PBEsol on r²SCAN+rVV10 geometries gives a free-standing (100) film of 6 cation layers cut from polar orthorhombic (Pca21) ZrO2 (polar axis c, 1×2 cell, bare, doped with 2 Ga for Zr and 1 O vacancy per 51 Å² cell, dopants in the second cation layer) (remark: not checked against measurements; includes the doped film's leaving its phase) a Ga solution energy with β-Ga2O3 as the Ga source and monoclinic ZrO2 as the sink of 0.260 eV per Ga and a vacuum-level offset of the doped film minus that of the undoped film (dopant-side face relative to the opposite face) of -0.02 eV.
r²SCAN+rVV10 gives the 7-cation-layer free-standing (0001) slab of hexagonal wurtzite ZnO (P63mc) (2×2 cell, with 2 × (OH⁻ added on the positive face and H⁺ added on the negative face), doped with 1 Ga for Zn and 1 N for O per 36 Å² cell, dopants in the middle layers) (remark: not checked against measurements) a solution energy (taking up β-Ga2O3 and NH3 and giving off wurtzite ZnO and H2O) of 1.514 eV per Ga.